DFT results

4-coordinated vacancy neighboring a pair of dopant atoms in Ti-doped ZrO2 for Δμ(O) = −2.45 eV; r2SCAN (Freysoldt) (remark: Fermi level 2 eV below the conduction edge); formation energy: 2.42 eV
monoclinic LaGdAc2O6 [Pm, #6]; r²SCAN; largest atomic moment: 6.84 μB; magnetisation: 0.00 T; lead of parallel spins over the best other order: -1 meV per magnetic atom